xenotime YPO4 (I4_1/amd, no. 141) | PET-OMAD-S (machine-learned potential) | C44: 72.22 GPa | highest zone-center phonon frequency of the computed cell: 1028 cm-1 | Hill-averaged Poisson ratio: 0.301 | polycrystalline longitudinal sound velocity: 7.330 km/s | vt (polycrystal): 3.908 km/s | elastic-constant Debye temperature TD: 569.6 K